First-principles data

otherwise H-passivated Si(001)-2×1 surface, reaction C2H4(g) → C2H4* (addition to dangling bonds; one C atom bonds to each site) at the two atoms of one dimer (bare Si and bare Si), 2.36 nm² supercell / transition-state theory on rev-vdW-DF2//r²SCAN+rVV10 (remark: r2SCAN+rVV10 missed its lab check on barriers) / log rate (base 10, s⁻¹ per free site) with the gas at 1 Torr as the initial state, at 600 °C 4.4 / log rate (base 10, s⁻¹ per free site) with the gas at 1 Torr as the initial state, at 800 °C 4.0 / log rate (base 10, s⁻¹ per free site) with the gas at 1 Torr as the initial state, at 1000 °C 3.8 / log10 k_ads→TS (k in s⁻¹) at 400 °C 11.6 / log10 k_ads→TS (k in s⁻¹) at 600 °C 11.8 / log10 k_ads→TS (k in s⁻¹) at 800 °C 11.9
α-cristobalite SiO2(101) with 4.9 single silanols per nm², etch step (*O)2TiF2 + HCl(g) → (*O)TiClF2 + *OH (HCl breaking the Ti-O back bond; once the site has reacted with 1 HF; Ti in place of the reacting Si atom; the site also has a dative bond to *OH), 1.63 nm² cell / transition-state theory on r²SCAN+rVV10 (remark: this method missed its lab check on barriers) / log10 of the rate of passage through the TS in s⁻¹ per free site from the gas-phase reactant at 1 Torr and 25 °C -2.1 / log10 of the rate of passage through the TS in s⁻¹ per free site from the gas-phase reactant at 1 Torr and 250 °C -0.2 / log10 of the rate of passage through the TS in s⁻¹ per free site from the gas-phase reactant at 1 Torr and 600 °C 0.8 / log10 of the elementary-step rate constant in s⁻¹ from the adsorbed state at T = 25 °C 2.8 / log10 of the elementary-step rate constant in s⁻¹ from the adsorbed state at T = 250 °C 6.7 / log10 of the elementary-step rate constant in s⁻¹ from the adsorbed state at T = 600 °C 8.7